G0W0@ωB97X-D3(BJ)//ωB97X-D3(BJ) run on gaseous W(NMe2), name: (dimethylamido)tungsten (remark: not checked against measurements) finished: binding energy of occupied level 13, counted from the highest, with levels of like energy grouped = 23.4 eV, binding energy of occupied level 14, counted from the highest, with levels of like energy grouped = 27.9 eV
G0W0@ωB97X-D3(BJ)//ωB97X-D3(BJ) run on gaseous nacnac, name: the neutral radical of the N,N'-dimethyl-2,4-pentanediiminato ligand (remark: not checked against measurements) finished: binding energy of occupied level 13, counted from the highest, with levels of like energy grouped = 14.1 eV, binding energy of occupied level 14, counted from the highest, with levels of like energy grouped = 14.5 eV, binding energy of occupied level 15, counted from the highest, with levels of like energy grouped = 15.0 eV, binding energy of occupied level 16, counted from the highest, with levels of like energy grouped = 15.0 eV, binding energy of occupied level 17, counted from the highest, with levels of like energy grouped = 15.5 eV, binding energy of occupied level 18, counted from the highest, with levels of like energy grouped = 15.9 eV
G0W0@ωB97X-D3(BJ)//ωB97X-D3(BJ) run on gaseous Te(CF3), name: (trifluoromethyl)tellurium (remark: not checked against measurements) finished: binding energy of occupied level 13, counted from the highest, with levels of like energy grouped = 23.5 eV, binding energy of occupied level 14, counted from the highest, with levels of like energy grouped = 23.6 eV, binding energy of occupied level 15, counted from the highest, with levels of like energy grouped = 38.2 eV, binding energy of occupied level 16, counted from the highest, with levels of like energy grouped = 40.9 eV
G0W0@ωB97X-D3(BJ)//ωB97X-D3(BJ) run on gaseous RuCl2, name: ruthenium dichloride (remark: not checked against measurements) finished: binding energy of occupied level 13, counted from the highest, with levels of like energy grouped = 24.5 eV, binding energy of occupied level 14, counted from the highest, with levels of like energy grouped = 25.0 eV
G0W0@ωB97X-D3(BJ)//ωB97X-D3(BJ) run on gaseous GeH2(CF3), name: dihydrido(trifluoromethyl)germanium (remark: not checked against measurements) finished: binding energy of occupied level 13, counted from the highest, with levels of like energy grouped = 23.4 eV, binding energy of occupied level 14, counted from the highest, with levels of like energy grouped = 38.1 eV, binding energy of occupied level 15, counted from the highest, with levels of like energy grouped = 40.6 eV
G0W0@ωB97X-D3(BJ)//ωB97X-D3(BJ) run on gaseous CrCp(CO)2(NO), name: dicarbonyl(cyclopentadienyl)(nitrosyl)chromium (remark: not checked against measurements) finished: binding energy of occupied level 13, counted from the highest, with levels of like energy grouped = 18.5 eV, binding energy of occupied level 14, counted from the highest, with levels of like energy grouped = 18.6 eV, binding energy of occupied level 15, counted from the highest, with levels of like energy grouped = 21.3 eV, binding energy of occupied level 16, counted from the highest, with levels of like energy grouped = 23.1 eV, binding energy of occupied level 17, counted from the highest, with levels of like energy grouped = 27.6 eV, binding energy of occupied level 18, counted from the highest, with levels of like energy grouped = 34.3 eV
G0W0@ωB97X-D3(BJ)//ωB97X-D3(BJ) run on gaseous SnEt2Cl, name: chlorodiethyltin (remark: not checked against measurements) finished: binding energy of occupied level 13, counted from the highest, with levels of like energy grouped = 15.9 eV, binding energy of occupied level 14, counted from the highest, with levels of like energy grouped = 20.3 eV, binding energy of occupied level 15, counted from the highest, with levels of like energy grouped = 24.0 eV, binding energy of occupied level 16, counted from the highest, with levels of like energy grouped = 24.1 eV, binding energy of occupied level 17, counted from the highest, with levels of like energy grouped = 24.1 eV
G0W0@ωB97X-D3(BJ)//ωB97X-D3(BJ) run on gaseous [TaCl5]2, name: tantalum pentachloride dimer (remark: not checked against measurements) finished: binding energy of occupied level 13, counted from the highest, with levels of like energy grouped = 15.2 eV, binding energy of occupied level 14, counted from the highest, with levels of like energy grouped = 15.6 eV, binding energy of occupied level 15, counted from the highest, with levels of like energy grouped = 24.8 eV, binding energy of occupied level 16, counted from the highest, with levels of like energy grouped = 25.3 eV, binding energy of occupied level 17, counted from the highest, with levels of like energy grouped = 25.7 eV, binding energy of occupied level 18, counted from the highest, with levels of like energy grouped = 26.3 eV